Compound	Theory	Remark	Result
reaction Mo((CH3)3CN)2(N(CH3)2)2* → Mo((CH3)3CN)2(N(CH3)2)* + N(CH3)2* on Si-terminated Mo3Si(110)	optB88-vdW//rev-vdW-DF2	the same calculation in rev-vdW-DF2 missed its lab check; the barrier may be far too high, as the path may not begin at the reactant's lowest pose	transition-state energy relative to the adsorbed reactant 0.66 eV; transition-state energy referenced to the vapour-phase reactant -2.53 eV
reaction Mo(N(CH3)2)(NH2)* → Mo(HN(CH3)2)(NH)* on Mo/N-terminated β-Mo2N(001)	RPBE//rev-vdW-DF2	-	transition-state energy relative to the adsorbed reactant 1.63 eV